First-principles data

| compound | case | theory | remark | log10 γ (reaction probability per gas-phase collision with the surface, no blocking by the layer, 300 °C) |
|---|---|---|---|---|
| reaction N2H4* → 2 NH2* on Mo(110) precovered with 1.1 PhEt per nm² | 1.75 nm² cell, PhEt: ethylbenzene | harmonic transition-state theory on rev-vdW-DF2 | this method missed its lab check on clean surfaces' barriers; any barrier to entering the layer is left out | 0.0 |
| reaction Ru(PhEt)(chd)* → Ru(chd)* + PhEt* on Ru(0001) precovered with 5.0 H per nm² | 1.59 nm² cell, PhEt: ethylbenzene, chd: 1,3-cyclohexadiene | harmonic transition-state theory on optB88-vdW//rev-vdW-DF2 | the same calculation in rev-vdW-DF2 missed its lab check on clean surfaces' barriers; the search may have missed a lower arrangement of the layer; the path may rise further; any barrier to entering the layer is left out; only an estimate, as no saddle converged; may be too fast, as any rise to the separated fragments isn't counted | 0.0 |
| Rh(CH₂CHCH₂)₃* → Rh(CH₂CHCH₂)₂* + CH₂CHCH₂* on Rh(111) precovered with 12.7 H atoms/nm² | 1.57 nm² cell | harmonic transition-state theory on rev-vdW-DF2 | this method missed its lab check on clean surfaces' barriers; any barrier to entering the layer is left out; DFT didn't follow the whole path; may be too fast, as any rise to the separated fragments isn't counted | 0.0 |